## Y3N2 (space group R-3m)
r2SCAN+rVV10 results
net magnetic moment μ: 0.0 μB per atom

## Mn2VS6 (space group C2/m)
r2SCAN+rVV10 results
net magnetic moment μ: 0.0 μB per atom